Calculated properties

1. ScAlPAs [R3m, no. 160], biaxially strained by +1% in the (11-20) plane, cell otherwise fixed: r2SCAN+D3(BJ)-ATM energy relative to the unstrained cell 2.507 meV/atom, mean in-plane stress, positive in tension 1.632 GPa
2. RbYS2 [P63/mmc, no. 194], biaxially strained by +2.25% in the (10-10) plane, cell otherwise fixed: r2SCAN meta-GGA energy relative to the unstrained cell 8.970 meV/atom, mean in-plane stress, positive in tension 2.215 GPa
3. ScAlCO [P63mc], -1.6% uniaxial strain along [1-100]: PET-MAD-S 1.6 (machine-learned potential) energy relative to the unstrained cell 2.718 meV/atom, uniaxial stress, positive in tension -4.813 GPa
4. GeSiC2 [P-4m2], +3% biaxial strain in the (001) plane: GFN1-xTB (tight binding) energy relative to the unstrained cell 20.16 meV/atom, mean in-plane stress, positive in tension 8.899 GPa
5. MgZnO2 [R3m, no. 160], (0001)-plane biaxial strain: +2%: DFT (PBEsol) energy relative to the unstrained cell 7.083 meV/atom, mean in-plane stress, positive in tension 4.895 GPa
6. Al2TeSe4 [I4/m, no. 87], (001)-plane biaxial strain: +1%: DFT-LDA energy relative to the unstrained cell 0.608 meV/atom, mean in-plane stress, positive in tension 0.503 GPa
7. Ge13C [I-4m2, no. 119], biaxially strained by +2% in the (001) plane, cell otherwise fixed: PET-OMAD-S (machine-learned potential) energy relative to the unstrained cell 8.045 meV/atom, mean in-plane stress, positive in tension 2.981 GPa
8. CsCl-type RhIn, (001)-plane biaxial strain: -1%: SevenNet-0 (machine-learned potential) energy relative to the unstrained cell 1.120 meV/atom, mean in-plane stress, positive in tension -1.028 GPa
9. LaCu2InO4 [P-3m1, no. 164], biaxially strained by +3% in the (0001) plane, cell otherwise fixed: AM05 energy relative to the unstrained cell 17.10 meV/atom, mean in-plane stress, positive in tension 5.606 GPa
10. Ba2LaTaO6 [R-3, no. 148], +2.4% [1-100] uniaxial strain: r2SCAN meta-GGA (remark: doubtful: a reported test of magnetic order or of stability may not show what is said of it) energy relative to the unstrained cell 2.437 meV/atom
11. 2H-SiC [P63mc], -3% uniaxial strain along [0001]: AM05 energy relative to the unstrained cell 16.12 meV/atom, uniaxial stress, positive in tension -16.64 GPa
12. CaV2O6 [C2/m, no. 12], -0.5% [001] uniaxial strain: MACE-MPA-0 (machine-learned potential) (remark: doubtful: it relaxed to a cell whose proportions differ from the given one's by over 8%) energy relative to the unstrained cell 0.055 meV/atom, uniaxial stress, positive in tension -0.223 GPa
13. Nb2AsP [Pc], +3.6% shear strain between [100] and [010]: HSE06 hybrid DFT energy relative to the unstrained cell 6.285 meV/atom, shear stress 3.362 GPa
14. half-Heusler TiCoSb [F-43m], -0.75% biaxial strain in the (001) plane: PET-MAD-S 1.6 (machine-learned potential) energy relative to the unstrained cell 1.967 meV/atom, mean in-plane stress, positive in tension -2.491 GPa
15. RbK2NaBr4 [P2/m, no. 10], (001)-plane biaxial strain: +3%: r2SCAN meta-GGA energy relative to the unstrained cell 4.235 meV/atom, mean in-plane stress, positive in tension 0.624 GPa
16. InScAl3N5 [R3m, no. 160], +2.4% [0001] uniaxial strain: DFT-LDA energy relative to the unstrained cell 6.977 meV/atom, uniaxial stress, positive in tension 7.871 GPa